Simulation summary

| Compound | Space group | Functional | Result |
|---|---|---|---|
| Gd3(SeO3)4F | P63mc, #186 | r²SCAN | electron effective mass for density of states calculations 5.9 m_0; effective conduction band density of states (300 K) 3.6e+20 cm^-3; splitting between the lowest CB and the next like-spin CB 0.00 eV; opposite-spin CB edge relative to the overall CB minimum 0.14 eV; hole effective mass 3.0 m_0; effective hole mass for density of states calculations 1.9 m_0 |
| C20H24F6N6O2Si | P-1, #2 | r2SCAN+rVV10 | electron effective mass for density of states calculations 5.2 m_0; effective conduction band density of states (300 K) 2.9e+20 cm^-3; gap to the next-higher conduction band 0.16 eV; hole effective mass 5.1 m_0; effective hole mass for density of states calculations 7.6 m_0; effective valence band density of states (300 K) 5.2e+20 cm^-3 |